MoNiCu in I4mm by AM05 => density of states within about 0.2 eV of the Fermi level 0.669 states/eV per atom, mean Fermi velocity 4.495 10⁵ m/s